Simulation summary

compound, symmetry, functional, remark, result, measured
InB2N3, C2/m, PET-OMat-S (machine-learned potential), doubtful: it relaxed to a cell whose proportions differ from the given one's by over 8%, cell volume per atom 13 Å³ per atom, -
211 MAX phase Nb2AlC, -, GGA-PBE, -, a-axis lattice constant 3.117 Å; c-axis length 13.94 Å; crystal density 6.365 g/cm^3; average nearest-neighbour interatomic distance 2.359 Å; shortest C–X distance (X in the first shell) 2.187 Å; first-shell C bond distance (max.) 2.187 Å, "a = 3.107, c = 13.888 Å (polycrystal, aluminium-poor samples), density 6.44 g/cm³ (ceramic)"